First-principles data

rutile GeO2 (#136), vanadium at the Ge position, charge +1, atom: Ge with 6 O at 1.86 to 1.92 Å, 2.9 Å from the defect / PBEsol ΔSCF on r2SCAN geometries (remark: such values missed their lab check; less sure, as charge may have moved towards the hole) / Ge 2p BE shift vs. pristine crystal 0.38 eV
β-Si3N4 (P63/m), Ge on Si's site next to Ge on Si's site, charge -2, atom: Ge with 4 N at 1.78 to 1.88 Å, part of the defect / r2SCAN ΔSCF (remark: such values missed their lab check) / Ge 2p core-level binding energy shift relative to substitutional Ge on the Si site in charge state 0 -1.19 eV / Ge 2p BE shift due to initial-state effects, relative to the Ge-on-Si defect at q = 0 -1.15 eV / final-state screening term in ΔEB(Ge 2p) relative to Ge_Si(q = 0) -0.04 eV
alpha-Al2O3 (R-3c), Ge on Al's site next to Zr on Al's site, charge -2, atom: Ge with 3 O at 2.03 to 2.04 Å and 1 Al at 2.48 Å, part of the defect / r2SCAN ΔSCF (remark: such values missed their lab check) / Ge 2p core-level binding energy shift relative to substitutional Ge on the Al site in charge state +1 -5.04 eV / Ge 2p BE shift due to initial-state effects, relative to the Ge-on-Al defect at q = +1 -4.31 eV / final-state screening term in ΔEB(Ge 2p) relative to Ge_Al(q = +1) -0.73 eV